reaction Co(iPr-dad)2* → Co(iPr-dad)* + iPr-dad* on Co/Si-terminated CoSi(100) precovered with 15.4 Si per nm², 1.56 nm² cell, iPr-dad: 1,4-diisopropyl-1,4-diazabutadiene
functional: r2SCAN+rVV10//rev-vdW-DF2
remark: the same calculation in rev-vdW-DF2 missed its lab check on clean surfaces' barriers; the surface itself rearranges; the layer rearranges into a higher form than its reference, and a lower one may exist; an adsorbed state may be short-lived; the barrier may be far too high, as the path may not begin at the reactant's lowest pose; the energy of spin polarization is rev-vdW-DF2's; the layer is metastable; only an estimate, as no saddle converged; the slab's lower magnetic state isn't used
reverse reaction barrier with respect to separately adsorbed products: 3.66 eV

Si2H6* → SiH3SiH2* + H* on Mo(321) precovered with 6.3 I/nm², periodic surface cell of 1.11 square nanometres
functional: r2SCAN+rVV10//rev-vdW-DF2
remark: the same calculation in rev-vdW-DF2 missed its lab check on clean surfaces' barriers; the layer rearranges into a higher form than its reference, and a lower one may exist; an adsorbate has partly split; the saddle is mainly another motion than the bond's breaking
reverse reaction barrier with respect to separately adsorbed products: 1.12 eV

the reaction CCHC* → CHC* + C* on Rh(211) precovered with 19.7 O per nm², 1.07 nm² cell
functional: RPBE//rev-vdW-DF2
remark: the surface itself rearranges; the layer rearranges into a higher form than its reference, and a lower one may exist; an adsorbed state may be short-lived; may include a further rebuilding of the surface
reverse reaction barrier with respect to separately adsorbed products: 1.81 eV

the reaction SiH3CH3* → CH3* + SiH3* on Si-terminated TaSi2(10-12) precovered with 7.9 Br per nm², 1.53 nm² cell
functional: RPBE//rev-vdW-DF2
remark: the surface itself rearranges; an adsorbed state may be short-lived; the layer has a lower arrangement that the search missed; the layer rearranges into a higher form than its reference, and a lower one may exist; may include a further rebuilding of the surface
reverse reaction barrier with respect to separately adsorbed products: 2.28 eV

the reaction SiH3Cl* → SiH3* + Cl* on Si-terminated NbSi2(10-12) precovered with 6.5 Br per nm², 1.53 nm² cell
functional: RPBE//rev-vdW-DF2
remark: the surface itself rearranges; only an estimate, as no saddle converged
reverse reaction barrier with respect to separately adsorbed products: 0.78 eV
E_TS − E(gas-phase reactant): 1.84 eV

the reaction Si3H8* → SiH3SiH2SiH2* + H* on Si-terminated CoSi2(111) precovered with 3.6 CO per nm², 1.12 nm² cell
functional: RPBE//rev-vdW-DF2
reverse reaction barrier with respect to separately adsorbed products: 1.14 eV
E_TS − E(gas-phase reactant): 1.27 eV

reaction SiH3CH3* → CH3* + SiH3* on Ru/Si-terminated CsCl-type RuSi(110) precovered with 8.2 CH3 per nm², periodic surface cell of 0.97 square nanometres
functional: RPBE//rev-vdW-DF2
remark: the surface itself rearranges; the layer rearranges into a higher form than its reference, and a lower one may exist; the saddle has no imaginary mode on a rigid slab; the saddle is mainly another motion than the bond's breaking
reverse reaction barrier with respect to separately adsorbed products: 0.98 eV

HCOOH* → CHOH* + O* on Ru(0001) precovered with 1.3 cod nm⁻², 1.59 nm² cell, cod: 1,5-cyclooctadiene
functional: r2SCAN+rVV10//rev-vdW-DF2
remark: the same calculation in rev-vdW-DF2 missed its lab check on clean surfaces' barriers; an adsorbed state may be short-lived
reverse reaction barrier with respect to separately adsorbed products: 1.24 eV

SiH2Cl2* → SiHCl2* + H* step on IrSi(011) with Si termination, axes b < a < c, and 8.9 Cl per nm² preadsorbed, periodic surface cell of 1.57 square nanometres
functional: RPBE//rev-vdW-DF2
remark: the layer rearranges into a higher form than its reference, and a lower one may exist; an adsorbed state may be short-lived
reverse reaction barrier with respect to separately adsorbed products: 1.25 eV

CH2CHCH* → CHCHCH* + H* over Ni-terminated δ-Ni2Si(100) (axes b < a < c) in the presence of 15.3 Si per nm², periodic surface cell of 1.05 square nanometres
functional: RPBE//rev-vdW-DF2
reverse reaction barrier with respect to separately adsorbed products: 1.26 eV
transition-state energy relative to that on the clean surface, both referenced to the gas phase: 0.40 eV

decomposition of SiH4* to SiH3* + H* over Ni/Si-terminated NiSi(111) in the presence of coadsorbed CH2CHCH2 (1.7 nm⁻²), periodic surface cell of 1.16 square nanometres
functional: r2SCAN+rVV10//rev-vdW-DF2
remark: the same calculation in rev-vdW-DF2 missed its lab check on clean surfaces' barriers
reverse reaction barrier with respect to separately adsorbed products: 1.37 eV
E_TS − E(gas-phase reactant): -0.31 eV

the reaction AlH(CH3)2* → AlH(CH3)* + CH3* on Al/Ir-terminated IrAl(110) precovered with 9.8 F per nm², 1.02 nm² cell
functional: RPBE//rev-vdW-DF2
remark: the surface itself rearranges; the layer rearranges into a higher form than its reference, and a lower one may exist; an adsorbed state may be short-lived; the layer has a lower arrangement that the search missed; the saddle has no imaginary mode on a rigid slab; the search may have missed a lower arrangement of the layer; may include a further rebuilding of the surface
reverse reaction barrier with respect to separately adsorbed products: 0.88 eV

dissociation of adsorbed SiH3Cl into adsorbed SiH2Cl and H on I-covered, Si-terminated tetragonal MoSi2(112) (5.6 I nm⁻²), periodic surface cell of 1.24 square nanometres
functional: RPBE//rev-vdW-DF2
remark: the surface itself rearranges; the layer rearranges into a higher form than its reference, and a lower one may exist; an adsorbed state may be short-lived; the search may have missed a lower arrangement of the layer
reverse reaction barrier with respect to separately adsorbed products: 1.08 eV

Cl loss from SiCl4* to give SiCl3* and Cl* on the Si-terminated (110) facet of Mo3Si already carrying 11.8 N adatoms per nm², periodic surface cell of 1.35 square nanometres
functional: r2SCAN+rVV10//rev-vdW-DF2
remark: the same calculation in rev-vdW-DF2 missed its lab check on clean surfaces' barriers; the surface itself rearranges; the layer rearranges into a higher form than its reference, and a lower one may exist; the layer rearranges into a lower form than its reference; the layer has a lower arrangement that the search missed; counts from the reactant's rearranged layer; may include a further rebuilding of the surface
reverse reaction barrier with respect to separately adsorbed products: 2.38 eV